DFT results

1. RbNiSe2 (rubidium nickel selenide) (No. 15): DFT-r2SCAN DOS near EF (about ±0.4 eV) 0.642 states/eV per atom
2. Ta2VTiHfC5 (No. 6), +1.6% biaxial strain in the (001) plane: DFT-PBEsol DOS near EF (about ±0.4 eV) 0.330 states/eV per atom, strain energy 9.568 meV per atom, avg. in-plane stress (+ = tension) 8.826 GPa
3. Ni3GeSe4 (No. 7): DFT-PBEsol DOS near EF (about ±0.4 eV) 0.736 states/eV per atom, highest Gamma-point phonon wavenumber of the calculated cell 269.8 cm-1, energy relative to the I-42m ordering 22.46 meV per atom
4. HfTiGa4Al6 intermetallic (No. 121): DFT-r2SCAN DOS near EF (about ±0.4 eV) 0.382 states/eV per atom
5. Ti4MoWSe2Te10 (Cm): MGGAC DOS near EF (about ±0.4 eV) 0.660 states/eV per atom
6. CeIr3 (R-3m), +1.6% uniaxial strain along [11-20]: BEEF-vdW DOS near EF (about ±0.4 eV) 1.940 states/eV per atom, strain energy 2.323 meV per atom, stress along the uniaxial loading direction (positive for tension) 2.309 GPa
7. Ag2SbF8 (C2/m): DFT (LDA) DOS near EF (about ±0.4 eV) 0.277 states/eV per atom
8. Ir3NiSi2 (iridium nickel silicide) (No. 115): DFT-r2SCAN DOS near EF (about ±0.4 eV) 0.569 states/eV per atom
9. ZrTiPd2Si2 (zirconium titanium palladium silicide) (No. 115), P-4m2 order with 67% unlike pairs: MVS DOS near EF (about ±0.4 eV) 0.770 states/eV per atom
10. Rh4Cu6NiRu intermetallic (No. 2): DFT-HSE06 DOS near EF (about ±0.4 eV) 0.633 states/eV per atom
11. AgCo5Al6 intermetallic (No. 65): DFT-r2SCAN DOS near EF (about ±0.4 eV) 0.341 states/eV per atom, spin polarisation near the Fermi level 21.89 %, maximum atom-resolved spin moment 0.919 μB
12. Mg2ZrTaN4 (magnesium zirconium tantalum nitride) (No. 74), Imma order with 62% unlike pairs: DFT (LDA) DOS near EF (about ±0.4 eV) 0.138 states/eV per atom
13. C20H20AsF6O4S12 (No. 2), at 1 GPa: PBEsol+D3 DOS near EF (about ±0.4 eV) 0.071 states/eV per atom
14. C12H12Br2Cl2AuN2 (No. 2), +1.2% uniaxial strain along [100]: BEEF-vdW DOS near EF (about ±0.4 eV) 0.091 states/eV per atom
15. Cu4IrNiAl6 intermetallic (No. 99), on the lattice of Ru4IrNiAl6: DFT-r2SCAN DOS near EF (about ±0.4 eV) 0.250 states/eV per atom
16. MnGa6 intermetallic (No. 63): DFT-r2SCAN DOS near EF (about ±0.4 eV) 0.273 states/eV per atom
17. HfZr2TiN4 (hafnium zirconium titanium nitride) (No. 69): HSEsol DOS near EF (about ±0.4 eV) 0.296 states/eV per atom
18. BaCoO2 (Cmme), -0.75% biaxial strain in the (010) plane: DFT-PBEsol DOS near EF (about ±0.4 eV) 0.793 states/eV per atom, maximum atom-resolved spin moment 1.987 μB, strain energy 1.188 meV per atom, avg. in-plane stress (+ = tension) -1.625 GPa
19. Pt2V2Se7Te (No. 156), spins ferromagnetic: DFT (LDA) DOS near EF (about ±0.4 eV) 0.555 states/eV per atom, spin polarisation near the Fermi level 49.44 %, maximum atom-resolved spin moment 1.217 μB
20. V2Co3NiSi6 (vanadium cobalt nickel silicide) (No. 160): revTPSS DOS near EF (about ±0.4 eV) 0.428 states/eV per atom
21. MgCdB4 (magnesium cadmium boride) (No. 47): DFT-PBEsol DOS near EF (about ±0.4 eV) 0.202 states/eV per atom
22. MnCoNi14 intermetallic (No. 38), -3.6% uniaxial strain along [010], other dimensions held: DFT-r2SCAN DOS near EF (about ±0.4 eV) 1.021 states/eV per atom, spin polarisation near the Fermi level -71.37 %, maximum atom-resolved spin moment 3.437 μB, strain energy 17.43 meV per atom, stress along the uniaxial loading direction (positive for tension) -15.29 GPa
23. C2H10N2Te5 (No. 18): rVV10 DOS near EF (about ±0.4 eV) 0.167 states/eV per atom
24. ZrTaC2 (P-3m1): DFT-HSE06 DOS near EF (about ±0.4 eV) 0.198 states/eV per atom, arithmetic mean of the Voigt and Reuss shear moduli 218.3 GPa, Hill Young's modulus EH 524.0 GPa, second-order elastic constant C11 571.2 GPa, second-order elastic constant C12 142.3 GPa, second-order elastic constant C13 159.5 GPa